Simulation summary

layered hexagonal Al0.83Sc0.17N alloyed with Y (4.17% of the cation sublattice), flat layers imposed, fully relaxed Al38Sc8Y2N48 supercell, one special quasi-random structure / r²SCAN (remark: not checked against measurements) / lattice constant a 3.391 Å / lattice constant c 4.281 Å
amorphous In-Ga-Zn oxide (In:Ga:Zn = 2:1:2), O atom (neighbours In at 2.05 Å (which has 6 O), In at 2.14 Å (5 O), In at 2.17 Å (4 O); 2.58 Å from the defect) at an O vacancy holding two H (charge 0; as two H on metals; the missing O was bonded to 2 In and 2 Zn; nearest metals In at 2.2 Å, In at 2.2 Å, Zn at 2.6 Å, Zn at 3.1 Å and In at 3.7 Å) / r²SCAN (remark: not checked against measurements; a learned potential made the glass; with the core hole its sign may differ) / initial-state O 1s binding-energy shift (relative to its element's mean in the defect-free film) -0.62 eV / initial-state O 1s binding-energy shift (relative to the same atom without the defect) -0.69 eV
beta-Si3N4 (space group P63/m), interstitial B / r2SCAN with HSE06 band edges (remark: a lower state may be missing; the guest may have taken a host atom's site; such peaks were too low in GaN) / emission peak if radiative (hole capture at charge 0) 2.44 eV
fluorosilicate glass (SiOF) with 7% F (modelled as Si36F8O68), reaction Si-F + H2O → Si-OH + HF of one molecule with one Si-F bond, at the bond with the lowest transition state found / r2SCAN on r2SCAN+rVV10 geometries (remark: barely checked against measurements; the glass is a bond-switching model; probably about 0.2 eV too low, to judge by coupled cluster on molecules) / activation barrier (from the molecule's lowest state beside the bond) 0.39 eV
α-cristobalite SiO2(101) surface with 4.9 single silanol groups per nm², O atom (in CH4InO; bonded to H and In; accepting an H bond from O) of the adsorbed product of the step O-InMe2* + H2O → O-InMe(OH)* + CH4 (earlier: InMe3 binds at O-H and loses Me as CH4), θ = 0.61 nm⁻² / r2SCAN on r2SCAN+rVV10 geometries (remark: the product may have lower forms) / Bader charge of O (ground state) -1.25 e / Bader charge of O (with the core hole, counting its charge) -0.93 e / adsorbate's gain of Bader electrons with the core hole (which overstates the charge transfer) 0.15
InP (space group F-43m), substitutional Ca solute on the In site at a coherent (111) twin boundary, rotational twin, charge state -1 / PBEsol on rescaled r2SCAN geometries (VASP) (remark: not checked against measurements; uncertain by about 0.005 eV from the potential step across the fault) / segregation energy (on the site nearest the fault plane, negative if bound, from the side of the polar fault on which the guest's energy is lower) -0.035 eV
corundum (Al2O3), Cu at the Al position (Cu_Al), charge -1, spin 1/2, about C1 symmetry, nucleus: Cu with 6 O at 1.92 to 2.16 Å, part of the defect and with the most spin / r2SCAN on HSE06 geometries (remark: transition-metal guests' couplings missed their lab check; much of the isotropic part may be the PAW potential's error; the orbital term is left out, and may be large) / isotropic ⁶³Cu hyperfine coupling a -215 MHz
clean Rh(111), F atom (bonded to W; one of 3 alike) of intact adsorbed WF6, θ = 1.01 nm⁻² / r2SCAN on r2SCAN+rVV10 geometries / Bader charge of F (ground state) -0.60 e / Bader charge of F (with the core hole, counting its charge) 0.02 e / adsorbate's gain of Bader electrons with the core hole (which overstates the charge transfer) 0.65 / range of the initial-state F 1s shifts over the like atoms (highest less lowest) 0.07 eV
wurtzite CoO(0001) with 5.7 bridging OH per nm² (a model of cobalt's native oxide), reaction [C4H9S]* + HfCl4 → Cl* + [C4H9S]HfCl3 at a full inhibitor layer of butanethiol (bound by BuSH + OH* → C4H9S* + H2O; 5.7 per nm²), 1.40 nm² cell, gas at 10 Pa / transition-state theory on rev-vdW-DF2//r2SCAN+rVV10 (remark: not checked against measurements; from a constrained structure, not a true saddle; this method nearly closes the oxide's gap; with estimated vibrations) / Arrhenius activation energy of the reaction from the adsorbed state (250 °C) 3.38 eV / log10 of the rate constant of the reaction from the adsorbed state in s⁻¹ (250 °C) -20.9 / log10 of the reaction probability per collision (250 °C) -35.8
ZnGaInO4 (space group P2/m), Ti at the Ga position (Ti_Ga), net charge +1, row-wise ordering of Ga and Zn atoms / r²SCAN (remark: such values missed their lab check, which had only other elements) / initial-state Ga 2p binding-energy shift from the perfect crystal (one atom 3.2 Å from the defect's centre) 0.52 eV / initial-state Zn 2p binding-energy shift from the perfect crystal (mean over 4 atoms 3.3 Å from the defect's centre, the lower in value of 2 sorts there) 0.43 eV / initial-state Zn 2p binding-energy shift from the perfect crystal (mean over 2 atoms 3.3 Å from the defect's centre, the higher in value of 2 sorts there) 0.48 eV / initial-state Ga 2p binding-energy shift from the perfect crystal (mean over 2 atoms 3.3 Å from the defect's centre) 0.38 eV / initial-state In 3d binding-energy shift from the perfect crystal (one atom 3.6 Å from the defect's centre) 0.33 eV
Cl-covered Ge(001)-2×1, reaction GeH2(g) + Cl* → GeH2Cl* (insertion in a surface bond) at a surface Ge atom, 2.56 nm² cell / ωB97M-V//r2SCAN+rVV10 (remark: not checked against measurements) / adsorption energy before reaction (negative if bound) -1.21 eV / reaction energy (from the separated reactants to the product) -2.17 eV
lone iridium adatom at an A step on Ir(111) whose edge has cobalt in every second site / transition-state theory on r2SCAN+rVV10 with PBEsol's prefactor (remark: this method missed its lab check on barriers; the adatom is metastable, as it's lower once it enters or rearranges the surface; the added element's arrangement is assumed) / rate per path of descending the step by a hop (25 °C) 0.0077 s⁻¹ / rate per path of descending the step by a hop (100 °C) 6.1 s⁻¹ / rate per path of descending the step by a hop (250 °C) 12000 s⁻¹ / rate per path of descending the step by a hop (400 °C) 850000 s⁻¹
a-In–Ga–Zn–O with cation ratio In:Ga:Zn = 1:4:1, O atom (bonded to 3 In; 2.80 Å from the defect) at interstitial H (charge +1; as a hydroxyl; nearest metals Ga at 2.4 Å, Ga at 2.5 Å, Ga at 2.6 Å, Ga at 2.6 Å and In at 2.7 Å) / LAK on r2SCAN geometries (remark: such values missed their lab check; a learned potential made the glass) / quadrupole coupling C_Q of ¹⁷O 5.70 MHz
Mo–ligand bond scission in Mo(CH3C(CH2)(CH3)N)* forming Mo* and CH3C(CH2)(CH3)N* on Mo5Si3(110) with Si termination / r2SCAN+rVV10//rev-vdW-DF2 (remark: the same calculation in rev-vdW-DF2 missed its lab check) / activation barrier from the adsorbed reactant 0.96 eV
M-phase (P21/c) Hf0.5Zr0.5O2 (-111) film with 5 layers of metal ions and vacuum on both sides, alternating Hf and Zr planes, 1 H2O adsorbed per 44 Å² cell on each surface / r2SCAN+rVV10 (remark: not checked against measurements; sensitive to the arrangement of H) / mean bond length of O bound to 3 cations (at the face with the higher vacuum level) 2.13 Å / mean Bader charge of O bound to 3 cations (at the face with the higher vacuum level) -1.33 e / mean bond length of O bound to 4 cations (at the face with the higher vacuum level) 2.19 Å / mean Bader charge of O bound to 4 cations (at the face with the higher vacuum level) -1.36 e / mean bond length of OH bound to 1 cation (at the face with the higher vacuum level) 2.04 Å / mean Bader charge of OH bound to 1 cation (at the face with the higher vacuum level) -0.67 e
chlorine–cesium neutral-atom pair in isolation, lowest state identified, spin-unrestricted SCF / scalar-relativistic r2SCAN / expectation value of S² (0.6 Å apart) 2.01 / expectation value of S² (0.7 Å apart) 2.01 / expectation value of S² (0.8 Å apart) 2.01 / expectation value of S² (0.9 Å apart) 2.00 / expectation value of S² (1 Å apart) 2.00 / expectation value of S² (1.1 Å apart) 2.00